First-principles data

r2SCAN+rVV10 predicts that the reaction Si-H + HBr → Si-Br + H2 of one molecule with one Si-H bond in a-SiCN:H with 21 at.% H (modeled as Si$_{46}$N$_{32}$C$_{26}$H$_{28}$) (for a representative 1.49 Å bond between the Si under attack (bound to 1 H, 1 N, 2 C) and the leaving-group H (bound to 1 Si)) (remark: this method missed its lab check on reaction energies; the glass is a bond-switching model; this glass's gap and easiest reactions may be those of defects) has a reaction Gibbs energy including by-product desorption to the gas phase at 25 °C and 1 bar of each gas of -0.60 eV, a reaction Gibbs energy including by-product desorption to the gas phase at 400 °C and 1 bar of each gas of -0.49 eV and a reaction Gibbs energy including by-product desorption to the gas phase at 900 °C and 1 bar of each gas of -0.37 eV.
LDA gives rock-salt CaO with 4 Zn for Ca in 16 formula units (one quasi-random cell, stress-free, space group Cm, pseudocubic axes a ≤ b ≤ c, single domain at 0 K and fixed strain) (remark: the same calculation in r2SCAN+rVV10 missed its lab check; functionals give different space groups; the cell is polar, so this may be a frozen ferroelectric's response) a mean static relative permittivity of 31.3, a zero-frequency relative permittivity along a of 35.4, a static permittivity in the b direction of 35.4 and a static dielectric tensor component ε$_{cc}$ of 23.0.
RPBE on rescaled r2SCAN geometries predicts that a freestanding 0.66-nm-thick (100)-oriented thin film of TaN [Fm$\bar{3}$m] (at 300 K, for charge transport in the [011] direction in a slab of 3 atomic planes) (remark: not checked against measurements) has a ballistic electrical conductance per unit transverse length of 15.0 G₀/nm, a specific ballistic conductance G$_b$/A of 1.75 ×10¹⁵ S/m², a conductance per unit cross section relative to bulk in the ballistic limit of 1.08 and a conductivity ratio σ/σ$_{bulk}$ assuming equal, constant relaxation times of 0.781.
HSE06-D3(BJ)//r2SCAN+rVV10 with a CCSD(T) cluster correction predicts that the etch step (*O)SiF3 + H2O(g) → *OH + SiF3(OH)(g) (H2O breaking the last Si-O back bond; once the site has reacted with 2 HF) on low-cristobalite SiO$_2$(101) with 4.9 NH$_2$ per square nanometre (lateral cell size: 1.63 nm²) (remark: not checked against measurements; a better way to the gas may need less; the surface is metastable, as it has a lower form) has an energy required to desorb the volatile reaction product of 0.81 eV.